{"formula": "HCl* → Cl* + H* on Si-terminated CoSi₂(111) with 5.4 N/nm² precoverage", "case": "A = 1.12 nm²", "xc": "harmonic transition-state theory on rev-vdW-DF2", "remark": "this method missed its lab check on clean surfaces' barriers; the surface itself rearranges; counts from the reactant's rearranged layer; may include a further rebuilding of the surface; the layer is metastable", "log10(reaction probability per collision from the gas) at 300 °C, site blocking by the layer ignored": -1.0}